{"formula": "a-SiO2 with a surface OH coverage of 4.1 per nm²", "case": "tetraisopropoxohafnium adsorbed on a full inhibitor layer of bis(dimethylamino)dimethylsilane (bound by SiMe2(NMe2)2 + H* → SiC4H12N* + C2H7N; 2.1 per nm²), less one molecule per cell,, supercell area of 1.45 nm²", "xc": "r²SCAN+rVV10", "remark": "not checked against measurements; crowded by its periodic images; one patch of a glass that a learned potential made; the reference layer relaxed to a lower form; the slab has a lower form", "adsorption energy of the intact molecule, negative when bound [eV]": -1.13}
{"formula": "reaction CHF2CF2(g) → C2HF3(g) + F(g)", "case": "parent molecule: 1,1,2,2-tetrafluoroethyl radical", "xc": "B2GP-PLYP-D3(BJ)//ωB97X-D3(BJ)", "remark": "not checked against measurements", "dissociation energy at 0 K [eV]": 2.53}
{"formula": "amorphous multicomponent oxide with In, Ga and Zn cations in a mole ratio of 2:2:1", "case": "O atom (bonded to 1 In and 2 Ga; 3.29 Å from the defect) at interstitial H (charge +1; as a hydroxyl; nearest metals In at 2.6 Å, Ga at 2.6 Å, In at 2.7 Å, Ga at 2.7 Å and Ga at 3.0 Å)", "xc": "LAK on r²SCAN geometries", "remark": "such values missed their lab check; a learned potential made the glass", "nuclear quadrupole coupling constant C_Q of ¹⁷O [MHz]": 5.13}
{"formula": "Ga1 In1 O4 Zn1", "sg": "R3m", "case": "Ag_Ga defect", "xc": "r²SCAN with HSE06 band edges", "remark": "a further charge may be stable", "maximum stable charge state [e]": 0.00, "lowest stable net charge [e]": -1}